| Formula | Symmetry | Functional | Result |
|---|---|---|---|
| Mg₃Pt₁₂Bi intermetallic | P4/mmm | DFT-r2SCAN | nearest-neighbour bond length d(Mg–Pt) 2.76 Å; d_NN(Pt–Pt) 2.76 Å; nearest-neighbour bond length d(Pt–Bi) 2.80 Å |
| Fe₂Rh₆Pt intermetallic | C2/m | DFT-r2SCAN | nearest-neighbour bond length d(Fe–Rh) 2.65 Å; d_NN(Rh–Rh) 2.66 Å; nearest-neighbour bond length d(Rh–Pt) 2.68 Å |
| Pt₂Ag₂Au₅ intermetallic | P1̄ | DFT-r2SCAN | nearest-neighbour bond length d(Ag–Au) 2.85 Å; nearest-neighbour bond length d(Pt–Au) 2.85 Å |
| ZnSn₂O₂(PO₄)₂ | Fdd2 | DFT-r2SCAN | nearest-neighbour bond length d(P–O) 1.53 Å; nearest-neighbour bond length d(Zn–O) 1.91 Å; nearest-neighbour bond length d(Sn–O) 1.95 Å |
| zirconium manganese silicide ZrMnSi₂ | Pbam | DFT-r2SCAN | d_NN(Si–Si) 2.35 Å; nearest-neighbour bond length d(Mn–Si) 2.40 Å; nearest-neighbour bond length d(Zr–Si) 2.74 Å |
| KZnBP₂O₈ | C2/c | DFT-r2SCAN | nearest-neighbour bond length d(B–O) 1.45 Å; nearest-neighbour bond length d(P–O) 1.51 Å; nearest-neighbour bond length d(Zn–O) 1.92 Å; nearest-neighbour bond length d(K–O) 2.76 Å |
| MnRh4Al5 | P4/mmm | DFT-r2SCAN | nearest-neighbour bond length d(Rh–Al) 2.56 Å; nearest-neighbour bond length d(Mn–Al) 2.64 Å |
| titanium copper antimonide TiCuSb | I4/mmm | DFT-r2SCAN | nearest-neighbour bond length d(Cu–Sb) 2.72 Å; nearest-neighbour bond length d(Ti–Sb) 2.73 Å |
| InSb₂Se | Pm | r2SCAN+rVV10 | nearest-neighbour bond length d(Sb–Se) 2.62 Å; nearest-neighbour bond length d(In–Se) 2.73 Å; d_NN(Sb–Sb) 2.88 Å |
| Sr | Fm-3m | DFT-r2SCAN | d_NN(Sr–Sr) 4.32 Å |
| disodium hydrogen phosphate (Na₂HPO₄) | P2₁/c | DFT-r2SCAN | nearest-neighbour bond length d(H–O) 1.02 Å; nearest-neighbour bond length d(P–O) 1.51 Å; nearest-neighbour bond length d(Na–O) 2.28 Å |
| MgPd9Te2 | P4/mmm | DFT-r2SCAN | nearest-neighbour bond length d(Pd–Te) 2.78 Å; nearest-neighbour bond length d(Mg–Pd) 2.80 Å; d_NN(Pd–Pd) 2.80 Å |